Computed values

Compound  Space group  Method  Remark  Result
orthorhombic SrLa3Cr2Ru2O12  Pmc2_1, no. 26  r²SCAN  -  calculated density 6.91 g/cc; signed distance to the hull of all other phases (positive above) 12 meV atom⁻¹; E_coh per atom 6.07 eV per atom; electronic density of states at the Fermi level N(E_F) 0.14 per eV per atom
Cu2Mg13O16  C2/m  r2SCANh  the magnetic order is undecided  total magnetic moment per atom 0.13 μB/atom